When Ba2AgBi in Fm-3m is calculated with r²SCAN, the ρ is 6.58 g/cm^3, the energy relative to competing phases is 52 meV atom⁻¹ and the cohesive energy Ec is 3.10 eV/atom.
When BaLa2Te4 in P2/m is calculated with r2SCAN+rVV10, the ρ is 5.14 g/cm^3, the energy relative to competing phases is 89 meV atom⁻¹ and the cohesive energy Ec is 4.83 eV/atom.
When PdZr2Se4 in Pm is calculated with r²SCAN, the cell volume per atom is 24 Å³ per atom.
We ran r2SCAN+rVV10 on ordered LiBr0.75Cl0.25 in I-42m and found that its cell volume per atom is 23 Å³ per atom.
We ran r²SCAN on LiGe2N3 in Cmc21 and found that its ρ is 4.88 g/cm^3, its energy relative to competing phases is 69 meV atom⁻¹ and its cohesive energy Ec is 4.33 eV/atom.
We ran r2SCAN+rVV10 on CsPbF3 (cesium lead fluoride) in Amm2 and found that its ρ is 6.11 g/cm^3 and its cohesive energy Ec is 3.98 eV/atom. Experimentally, CsPbF3 (Pm-3m) has a density of 6 g/cm³.
We ran r²SCAN on Li3Ir in Fm-3m and found that its ρ is 6.79 g/cm^3, its energy relative to competing phases is 268 meV atom⁻¹ and its total density of states (TDOS) at EF is 0.16 per eV per atom.
When Bi2Mn2Te5 in P-3m1 is calculated with r2SCAN+rVV10, the conduction-band effective mass is 0.31 m₀.
When MgBeCl4 in Cmcm is calculated with HSE, the calculated band gap is 5.9 eV.
When CaYS2 in R-3m is calculated with r2SCAN+rVV10, the smallest eigenvalue of the plasma frequency tensor is 3.96 eV, the α_sol (flat surface) is 45 %, the quasi-static Q_LSPR (−ε1/ε2) at 633 nm is 1.23 and the R(633 nm) is 59 %.
When NaZrS2 in R-3m is calculated with r2SCAN+rVV10, the smallest eigenvalue of the plasma frequency tensor is 1.34 eV, the α_sol (flat surface) is 60 %, the quasi-static Q_LSPR (−ε1/ε2) at 633 nm is 0.00 and the R(633 nm) is 7 %.
We ran r²SCAN on RbTaF6 (rubidium hexafluorotantalate) in R-3 (remark: without LO-TO splitting) and found that its highest Γ-point phonon frequency is 687 cm^-1.